hydroxyl-covered (0001) face of alpha-Al2O3 with 15.3 bridged OH groups/nm², band of the O-H stretch of OH bonded to two Al (the lower in wavenumber of 2 such; one mode per cell) at the reacting site before the step O-H* + SiH3(NSi2H6) → O-SiH3* + disilazane, cell covering 1.4 square nanometres / r2SCAN+rVV10 (remark: not checked against measurements) / infrared intensity (per cell, field normal to the surface) 7.5 km/mol
α-cristobalite SiO2(101) with 4.9 single silanols per nm², band of the O-H stretch of weakly hydrogen-bonded OH bonded to Si (one mode per cell) at the reacting site after the step O-H* + SiH3(NiPr2) → O-SiH3* + HNiPr2, 1.6 nm² cell / PBEsol (remark: not checked against measurements; the product may have lower forms; rough, from few k-points) / infrared intensity (per cell, summed over both in-plane directions) 440 km/mol